Q: What does HSE06 give for Cl on N's site beside Cl on N's site in free-standing monolayer h-BN (remark: not checked against measurements)?
A: The Eb (positive means attraction) for neutral pair from neutral constituents is 1.52 eV.